Computed values

Formula; Method; Remark; log10(k1/s⁻¹), forward step, T = 200 °C; log10(k1/s⁻¹), forward step, T = 300 °C; log10(k1/s⁻¹), forward step, T = 400 °C; log10 of the backward rate constant in site⁻¹ s⁻¹ at 300 °C and unit coverages
bond scission of adsorbed CH₃C(O)CHCHCHCH that gives CH₃C(O)CHCHCHC* and H* on ruthenium (0001); harmonic transition-state theory on optB88-vdW//rev-vdW-DF2; the same calculation in rev-vdW-DF2 missed its lab check on barriers; 10.5; 11.0; 11.3; 7.9